Computed values

rhombohedral Zn4Be3Se3Te4 (space group No. 160) was studied in DFT-HSE06, where its computed smallest valence-to-conduction band gap at the same k-point equals 1.874 eV.
Within GW (G0W0@HSE06), chalcopyrite AgInSe2 is found to have a computed smallest valence-to-conduction band gap at the same k-point of 0.988 eV and a median optical transition energy E_med of 5.179 eV. Experimentally, it has a band gap of 1.18 eV.
monoclinic PtSi2O4 (space group No. 14) (uniaxially strained by -3% along [100]) was studied in DFT-HSE06, where its computed smallest valence-to-conduction band gap at the same k-point equals 2.297 eV.
Within rVV10, orthorhombic RbPaF6 (space group No. 67) (pressurized to 2.5 GPa) is found to have a computed smallest valence-to-conduction band gap at the same k-point of 3.882 eV.